Calculations on LaNi5P3 (space group Cmcm) (r2SCAN structure, axes a < c < b) with LAK yield a Sharvin conductance per unit area through the (001) plane of 0.367 ×10¹⁵ S/m², a Sharvin conductance per unit area through the (100) plane of 0.463 ×10¹⁵ S/m², a Sharvin conductance per unit area through the (010) plane of 0.364 ×10¹⁵ S/m², a Sharvin conductance per unit area through the (110) plane of 0.459 ×10¹⁵ S/m², a Sharvin conductance per unit area through the (101) plane of 0.464 ×10¹⁵ S/m² and a Sharvin conductance per unit area through the (011) plane of 0.387 ×10¹⁵ S/m².
Calculations on one Mo atom on free-standing monolayer 1H-MoS2 with Re in place of one Mo with r2SCAN+rVV10 (remark: not checked against measurements; a trap on the path costs more to leave; assumes that the spin changes freely) yield a permeation barrier across the sheet, referenced to the landing site of 1.62 eV.
With LAK on r2SCAN geometries, we obtain for a Ga atom (neighbours O at 1.84, 1.84, 1.85 and 1.87 Å; nearest metal Ga at 3.18 Å; 3.1 Å from the defect) at interstitial H (charge 0; as H on metal; nearest metals Zn at 1.7 Å, Zn at 2.0 Å, Ga at 3.0 Å, Ga at 3.1 Å and Ga at 3.1 Å) in amorphous gallium-zinc oxide (1:1 Ga:Zn) (remark: a learned potential made the glass; this form is never the stable one in HSE06) an integrated s spin density within the atom's PAW sphere of -0.001 electrons, an α minus β p-electron population in the atom's PAW sphere of 0.000 electrons and an atomic d spin population ρ_d within the PAW radius of 0.001 electrons.
With rev-vdW-DF2, we obtain for SiMe3Cl adsorbed on bare RuAl(110) (coverage 1.00 per nm², intact) (remark: the same calculation in r2SCAN+rVV10 missed its lab check; at best metastable, as a reacted form is lower in r2SCAN+rVV10) an adsorption energy (negative if bound) of -0.77 eV.